Calculated properties

At the DD-PBE0 on HSE06 geometries level, the N-O pair (N_Ge–O_i) in germanium (charge 0, S = 1/2, close to C1 site symmetry, experimental lattice parameters) shows a spin population summed over all Ge atoms of 0.90 electrons, a spin population summed over all N atoms of 0.09 electrons and a spin population summed over all O atoms of 0.01 electrons. According to r2SCAN on HSE06 geometries, a Pt-for-Si substitution (PtSi) in zincblende SiGe (ordered alloy, spin-1/2 defect with charge +1, symmetry close to C_3v) (remark: sensitive to the k-mesh) has a spin population summed over all Ge atoms of 0.51 electrons, a spin population summed over all Pt atoms of 0.21 electrons and a spin population summed over all Si atoms of 0.28 electrons.